{"formula": "interstitial-type N defect near the boundary of a SiO₂ layer on Si₃N₄", "case": "on the amorphous SiO₂ side of interface 2 at 1.1 Å, 1 N + 1 Si neighbours in the +1 state and 3 Si in the -3 state", "xc": "HSE06", "remark": "one site in one model; a metastable level; includes a wider rearrangement of the stack; the defect moves or rebonds away from this site; not converged with the cell's size; an unsure charge correction; this method missed its lab check; includes rebonding", "vertical level above valence band of amorphous Si3N4 (charge -2 to -3) [eV]": 4.36, "relaxation energy after the vertical transition (charge -2 to -3) [eV]": 2.22, "vertical level above valence band of amorphous Si3N4 (charge -3 to -2) [eV]": 0.77, "relaxation energy after the vertical transition (charge -3 to -2) [eV]": 1.37, "mass-weighted displacement ΔQ between the charge states (-2/-3) [amu^½ Å]": 6.6}